Calculated properties

[r2SCAN+rVV10] Sr2PI (#166): electron effective mass = 0.44 m0
[DFT-r2SCAN] SrIn2SnO6 (#146): electron eff. mass (ab plane) = 0.25 m0, electron effective mass along c = 0.27 m0